Simulation summary

Ni$_{4}$YP$_{2}$ (space group P4$_{2}$/mnm)
functional: r²SCAN
shear modulus G: 85 GPa
tensile modulus: 220 GPa

ScHo$_{3}$O$_{6}$ (space group R$\bar{3}$)
functional: HSE
remark: without LO-TO splitting
highest phonon wavenumber at q = 0 (without LO–TO splitting): 649 1/cm

keatite (SiO2) (space group P43212)
functional: r²SCAN
formation energy per atom: -3.01 eV atom⁻¹
experimental value: SiO2 (α-tridymite): formation enthalpy -909.06 kJ/mol (298 K)

tin sesquioxide (space group R$\bar{3}$), temperature: 300
functional: Boltzmann equation in the hybrid HSE06+D3
average lattice thermal conductivity at 300 K from the Boltzmann transport equation (HSE06): 18.94 W/m·K
average phonon linewidth as a percentage of frequency at 300 K from a BTE calculation at the HSE06 level: 1.10 %
HSE06 BTE fraction of phonon thermal conductivity arising from intermode tunneling at 300 K: 1.00 %

La$_{4}$CaSi$_{3}$O$_{13}$ (space group P6$_{3}$)
functional: HSE
computed band-gap energy: 6.49 eV

Zn$_{5}$Fe$_{3}$ (space group Cmmm)
functional: phonons alone in PBEsol, with the spins held in order, at 300 K
phonon-limited electron mean free path at 300 K: 19.0 nm
intrinsic (phonon-limited) resistivity ρ at 300 K: 8.57 micro-ohm cm

anatase TiO2 (space group I41/amd), (101) surface
functional: r²SCAN
surface energy per unit area: 0.67 J m-2
experimental value: TiO2 (anatase, I41/amd): mean surface energy 0.74 J/m² (anhydrous surface)

InZr$_{2}$Sc (space group I4/mmm)
functional: r²SCAN, for the best-conducting or the mean polarisation
remark: above a zero of ε1 at 0.99 eV that is too damped to count
lowest plasmon energy for the most conductive or the average polarisation: 15.03 eV

InHg$_{2}$CuSe$_{4}$ (space group I$\bar{4}$2m)
functional: HSE
computed minimum direct band gap: 0.25 eV
computed band gap in the presence of spin-orbit coupling: 0.15 eV

CuIr$_{2}$Sm$_{2}$ (space group Immm)
functional: r²SCAN
absolute ratio of negative- to positive-Grüneisen mode contributions to thermal expansion at 300 K, calculated with r²SCAN: 0.00 %
α$_{V}$/3 at 300 K (r2SCAN, full QHA): 11.4 ppm/K

Sr2GaTaO6 (space group I4/m)
functional: HSE06 with spin-orbit coupling where it matters, over all directions
m$_{e}$*: 1.59 m_e

AuPt$_{8}$ (space group P$\bar{3}$m1)
functional: r²SCAN+rVV10
formation energy per atom: 0.01 eV atom⁻¹

SnSiO$_{4}$ (space group I$\bar{4}$)
functional: r²SCAN
formation energy per atom: -2.21 eV atom⁻¹

Ag$_{3}$Te$_{2}$ (space group C2/m)
functional: HSE
formation energy per atom: -0.14 eV atom⁻¹

LaHTe (space group P$\bar{6}$m2), (10$\bar{1}$1)-oriented surface
functional: r²SCAN
remark: may be polar
surface energy per unit area: 0.75 J m-2

AuNa$_{2}$As (space group Cmcm)
functional: perturbation theory (r²SCAN)
high-frequency dielectric constant used as input to AMSET: 12.3

Li2HgO2 (space group I4/mmm)
functional: HSE
computed band-gap energy: 2.29 eV

CuGdO$_{2}$ (space group R$\bar{3}$m)
functional: r²SCAN+U
mass density: 6.54 g/cm³
energy above the lowest-energy combination of other phases: 19 meV/atom

Hf$_{4}$N$_{3}$ (space group R$\bar{3}$m)
functional: anisotropic Eliashberg theory in r²SCAN
T$_{c}$ (anisotropic Eliashberg, r2SCAN): 3.0 K

Al$_{3}$Sc$_{4}$Li (space group Im$\bar{3}$m)
functional: r²SCAN
net magnetization: 0.00 μ_B/atom

TaTiSi (space group Fddd)
functional: r²SCAN
r2SCAN plasma frequency: 3.25 eV
r2SCAN square-wire resistivity ρ (w = 8 nm, T = 300 K): 37.5 micro-ohm cm
ρ$_{ph}$(77 K) from Ziman's formula with r2SCAN: 5.38 micro-ohm cm
Drude mean free time of electrons at 300 K from the r2SCAN functional: 11.3 fs
temperature coefficient of resistivity (TCR) due to electron-phonon scattering at 300 K: 0.378 % per K
ρ$_{max}$/ρ$_{min}$ over crystal directions in r2SCAN: 3.37

Zr2(AsO4)2(SO4) (space group Pc)
functional: HSE
computed minimum direct band gap: 6.39 eV

GaZnAgS$_{3}$ (space group I$\bar{4}$2d), (110)-oriented surface
functional: r²SCAN
surface energy per unit area: 0.46 J m-2

MnFeO3 (space group Ibca)
functional: r²SCAN+U
computed minimum direct band gap: 1.32 eV

ZrSi2-type titanium digermanide, (021)-oriented surface
functional: r²SCAN
surface energy per unit area: 1.06 J m-2

Cd5Se4S (space group P3m1)
functional: r²SCAN+rVV10
mass density: 5.45 g/cm³
energy above the lowest-energy combination of other phases: 5 meV/atom
cohesion energy: 2.79 eV atom⁻¹

NiCo$_{2}$Ge$_{2}$ (space group Pmma), (211)-oriented surface
functional: r²SCAN
work function φ: 4.64 eV

Sc3SnB (space group Pm-3m)
functional: phonons alone in PBEsol, at 300 K
electron λ$_{mfp}$(300 K): 9.8 nm

Pb$_{7}$Tl$_{4}$Ba$_{3}$ (space group C2/m)
functional: Meep, on r²SCAN
WGP ER (λ = 365 nm): 27.3 dB
WGP transmittance at 365 nm: 71 %

HfZrO (space group Pmn21)
functional: r²SCAN
net magnetization: 0.00 μ_B/atom

Ga$_{4}$Pr$_{3}$LaO$_{12}$ (space group Pm)
functional: Boltzmann equation in r²SCAN
off-diagonal fraction κ$_{OD}$/κ$_{L}$ at 300 K (BTE, r2SCAN): 11.00 %
ratio of κ$_{L}$ in the most conductive direction to that in the least conductive at 300 K (Boltzmann transport, r²SCAN): 1.31
300 K lattice thermal conductivity (LTC) in the lowest-κ direction from r2SCAN Boltzmann transport calculations: 4.71 W/m·K
average phonon linewidth-to-frequency ratio at 300 K from the Boltzmann transport equation with r2SCAN: 2.90 %
average κ$_{L}$ at 300 K (BTE, r2SCAN): 5.31 W/m·K
average lattice thermal conductivity at 300 K for a grain size of 20 nm (r2SCAN): 2.53 W/m·K

CuAs2O6 (space group C2/m)
functional: r²SCAN
volume per atom: 9.9 Å³/atom